Simulation summary

According to GGA-PBEsol, CdZrO3 [Pnma] has a conduction-band effective mass of 0.35 m_e. According to EV93, monoclinic Mg2ZnCdSeTe3 [Pm, no. 6] has a conduction-band effective mass of 0.18 m_e.